Computed values

* one Mg atom on free-standing monolayer 1T-HfSe2 with one Se vacancy in the upper face, where it lands from above, in a periodic sheet of 47 atoms: HSE06+rVV10 on r²SCAN+rVV10 geometries (remark: the spin state depends on the k-mesh) highest occupied level relative to vacuum on the atom side -4.71 eV, LUMO energy relative to the vacuum level on the atom's side -4.48 eV
* Ag adatom on a free-standing 1T-SnS2 monolayer containing a single top-layer S vacancy, deposited from above, final relaxed position, 47 atoms in the periodic sheet: r²SCAN+rVV10 highest occupied level relative to vacuum on the atom side -5.29 eV, LUMO energy relative to the vacuum level on the atom's side -5.08 eV
* free-standing monolayer 1T-PtSe2 with one Pt vacancy, laterally periodic 47-atom layer: r²SCAN+rVV10 highest filled level relative to the vacuum (upper face) -5.44 eV, lowest empty level relative to the vacuum (upper face) -4.60 eV
* one Na atom on unsupported monolayer hexagonal BN containing a Stone-Wales defect, deposited from above, final relaxed position, 72 atoms in the periodic sheet: HSE06+rVV10 on r²SCAN+rVV10 geometries (remark: the atom heals the defect) highest occupied level relative to vacuum on the atom side -3.21 eV, LUMO energy relative to the vacuum level on the atom's side -1.84 eV
* one Au atom on defective free-standing monolayer 1H-MoS2 (a single V_S in the upper face) under 4% biaxial tension, deposited from above, final relaxed position, 80 atoms in the periodic sheet: HSE06+rVV10 on r²SCAN+rVV10 geometries highest occupied level relative to vacuum on the atom side -5.77 eV, LUMO energy relative to the vacuum level on the atom's side -4.98 eV
* one Pt adatom on free-standing monolayer 1H-MoS2 with a 21.8° pentagon/heptagon tilt grain boundary (Mo-Mo bonded), relaxed adsorbed position, 120 atoms per periodic cell of the sheet: r²SCAN+rVV10 (remark: the cell has a second, opposite boundary) highest occupied level relative to vacuum on the atom side -5.38 eV, LUMO energy relative to the vacuum level on the atom's side -5.26 eV
* one Ca atom on free-standing monolayer 1H-MoS2 with two neighbouring S vacancies in the upper face, where it lands from above, in a periodic sheet of 79 atoms: r²SCAN+rVV10 highest occupied level relative to vacuum on the atom side -4.80 eV, LUMO energy relative to the vacuum level on the atom's side -4.27 eV
* one Bi atom on free-standing monolayer 1T-HfSe2 with two Se vacancies, one in each face and as close as they can be, where it lands, in a periodic sheet of 46 atoms: HSE06+rVV10 on r²SCAN+rVV10 geometries (remark: the spin state depends on the k-mesh) highest occupied level relative to vacuum on the atom side -5.08 eV, LUMO energy relative to the vacuum level on the atom's side -4.76 eV
* free-standing defect-free H-phase WSe2 monolayer with one Ru adatom, at 2% biaxial tensile strain, relaxed adsorbed position, 81 atoms per periodic cell of the sheet: HSE06+rVV10 on r²SCAN+rVV10 geometries highest occupied level relative to vacuum on the atom side -5.05 eV, LUMO energy relative to the vacuum level on the atom's side -3.69 eV
* one Bi atom on substrate-free monolayer 1H-MoS2 with a Mo-centred vacancy including three of its first-shell S atoms (cut from the top face), deposited from above, final relaxed position, 77 atoms in the periodic sheet: HSE06+rVV10 on r²SCAN+rVV10 geometries highest occupied level relative to vacuum on the atom side -5.90 eV, LUMO energy relative to the vacuum level on the atom's side -4.96 eV
* individual Cs atom on a free-standing 1H-MoS2 monolayer in which O occupies one S site of the upper S plane, deposited from above, final relaxed position, 81 atoms in the periodic sheet: HSE06+rVV10 on r²SCAN+rVV10 geometries (remark: the spin state depends on the k-mesh) highest occupied level relative to vacuum on the atom side -3.70 eV, LUMO energy relative to the vacuum level on the atom's side -3.41 eV
* single Hf atom on free-standing ML h-BN with an B-rich 5-7 tilt grain boundary (B-B bonds, misorientation 21.8°), deposited from above, final relaxed position, 96 atoms in the periodic sheet: r²SCAN+rVV10 (remark: the cell has a second, opposite boundary) highest occupied level relative to vacuum on the atom side -3.77 eV, LUMO energy relative to the vacuum level on the atom's side -2.84 eV
* isolated Li atom on substrate-free 1H-MoS2 single layer with a through-thickness S divacancy, one S atom missing from each face at the same lateral site, relaxed adsorbed position, 79 atoms per periodic cell of the sheet: r²SCAN+rVV10 highest occupied level relative to vacuum on the atom side -4.98 eV, LUMO energy relative to the vacuum level on the atom's side -4.36 eV
* Ni single atom on defective free-standing 1H-WSe2 monolayer with a seven-atom vacancy (1 W + its 6 Se neighbours), relaxed adsorbed position, 74 atoms per periodic cell of the sheet: HSE06+rVV10 on r²SCAN+rVV10 geometries highest occupied level relative to vacuum on the atom side -5.55 eV, LUMO energy relative to the vacuum level on the atom's side -4.90 eV
* Na/1H-MoSe2 monolayer with one upper-face Se monovacancy (one Na atom, no substrate), deposited from above, final relaxed position, 80 atoms in the periodic sheet: HSE06+rVV10 on r²SCAN+rVV10 geometries highest occupied level relative to vacuum on the atom side -5.05 eV, LUMO energy relative to the vacuum level on the atom's side -3.84 eV
* Mg single atom + V_Se(top) + V_Se(bottom), nearest pair, in free-standing 1T-PtSe2 monolayer, relaxed adsorbed position, 46 atoms per periodic cell of the sheet: HSE06+rVV10 on r²SCAN+rVV10 geometries highest occupied level relative to vacuum on the atom side -5.46 eV, LUMO energy relative to the vacuum level on the atom's side -4.51 eV
* In single atom on defective free-standing 1H-MoS2 monolayer with a seven-atom vacancy (1 Mo + its 6 S neighbours), relaxed adsorbed position, 74 atoms per periodic cell of the sheet: r²SCAN+rVV10 highest occupied level relative to vacuum on the atom side -5.87 eV, LUMO energy relative to the vacuum level on the atom's side -5.48 eV
* one Ir atom on free-standing monolayer 1H-MoS2 with a 21.8° tilt boundary of pentagons and heptagons, with S-S bonds, where it lands, in a periodic sheet of 120 atoms: r²SCAN+rVV10 (remark: the cell has a second, opposite boundary) highest occupied level relative to vacuum on the atom side -5.50 eV, LUMO energy relative to the vacuum level on the atom's side -5.44 eV
* one aluminum atom on an unsupported 1H-WSe2 monolayer with two neighbouring selenium vacancies on the upper side, deposited from above, final relaxed position, 79 atoms in the periodic sheet: r²SCAN+rVV10 highest occupied level relative to vacuum on the atom side -5.12 eV, LUMO energy relative to the vacuum level on the atom's side -4.53 eV
* one Ti atom on free-standing monolayer h-BN with a single B vacancy, at 6% biaxial tension, where it lands, in a periodic sheet of 71 atoms: HSE06+rVV10 on r²SCAN+rVV10 geometries highest occupied level relative to vacuum on the atom side -4.96 eV, LUMO energy relative to the vacuum level on the atom's side -1.75 eV
* Cu single atom on defective free-standing 1H-MoSe2 monolayer with a seven-atom vacancy (1 Mo + its 6 Se neighbours), relaxed adsorbed position, 74 atoms per periodic cell of the sheet: HSE06+rVV10 on r²SCAN+rVV10 geometries (remark: the spin state depends on the k-mesh) highest occupied level relative to vacuum on the atom side -5.74 eV, LUMO energy relative to the vacuum level on the atom's side -5.17 eV
* one Y atom on free-standing monolayer 1H-WS2 with a vacancy of one W and all its six S neighbours, where it lands, in a periodic sheet of 74 atoms: HSE06+rVV10 on r²SCAN+rVV10 geometries highest occupied level relative to vacuum on the atom side -5.88 eV, LUMO energy relative to the vacuum level on the atom's side -4.99 eV
* free-standing monolayer 1H-MoS2 with one S vacancy in the upper face, at 4% biaxial tension, laterally periodic 80-atom layer: HSE06+rVV10 on r²SCAN+rVV10 geometries highest filled level relative to the vacuum (upper face) -6.14 eV, lowest empty level relative to the vacuum (upper face) -5.00 eV
* individual Al atom on a free-standing 1H-MoTe2 monolayer in which O occupies one Te site of the upper Te plane, deposited from above, final relaxed position, 63 atoms in the periodic sheet: r²SCAN+rVV10 highest occupied level relative to vacuum on the atom side -4.35 eV, LUMO energy relative to the vacuum level on the atom's side -3.97 eV
* free-standing defect-free H-phase WSe2 monolayer with one W adatom, at 4% biaxial tensile strain, relaxed adsorbed position, 81 atoms per periodic cell of the sheet: HSE06+rVV10 on r²SCAN+rVV10 geometries highest occupied level relative to vacuum on the atom side -4.67 eV, LUMO energy relative to the vacuum level on the atom's side -4.30 eV
* Ni single atom on defective free-standing 1H-MoS2 monolayer with a seven-atom vacancy (1 Mo + its 6 S neighbours), relaxed adsorbed position, 74 atoms per periodic cell of the sheet: HSE06+rVV10 on r²SCAN+rVV10 geometries highest occupied level relative to vacuum on the atom side -6.10 eV, LUMO energy relative to the vacuum level on the atom's side -5.47 eV
* Rh single atom on defective free-standing 1H-MoSe2 monolayer with a seven-atom vacancy (1 Mo + its 6 Se neighbours), relaxed adsorbed position, 74 atoms per periodic cell of the sheet: r²SCAN+rVV10 highest occupied level relative to vacuum on the atom side -5.26 eV, LUMO energy relative to the vacuum level on the atom's side -4.97 eV
* one Ir atom on a perfect, vacancy-free 1T-ZrS2 ML sheet (freestanding), relaxed adsorbed position, 48 atoms per periodic cell of the sheet: r²SCAN+rVV10 highest occupied level relative to vacuum on the atom side -5.88 eV, LUMO energy relative to the vacuum level on the atom's side -5.56 eV
* one Pd atom on free-standing monolayer 1H-MoS2 with a 21.8° tilt boundary of pentagons and heptagons, with S-S bonds, where it lands, in a periodic sheet of 120 atoms: r²SCAN+rVV10 (remark: the cell has a second, opposite boundary; the spin state depends on the k-mesh) highest occupied level relative to vacuum on the atom side -5.50 eV, LUMO energy relative to the vacuum level on the atom's side -5.44 eV
* Pt adatom on a free-standing 1T-SnS2 monolayer containing a single top-layer S vacancy, deposited from above, final relaxed position, 47 atoms in the periodic sheet: HSE06+rVV10 on r²SCAN+rVV10 geometries highest occupied level relative to vacuum on the atom side -7.31 eV, LUMO energy relative to the vacuum level on the atom's side -4.76 eV
* one Pd atom on free-standing monolayer 1T-HfSe2 with two Se vacancies, one in each face and as close as they can be, where it lands, in a periodic sheet of 46 atoms: r²SCAN+rVV10 highest occupied level relative to vacuum on the atom side -4.86 eV, LUMO energy relative to the vacuum level on the atom's side -4.74 eV
* Y single atom on defective free-standing 1H-MoS2 monolayer with a seven-atom vacancy (1 Mo + its 6 S neighbours), relaxed adsorbed position, 74 atoms per periodic cell of the sheet: r²SCAN+rVV10 highest occupied level relative to vacuum on the atom side -5.77 eV, LUMO energy relative to the vacuum level on the atom's side -5.28 eV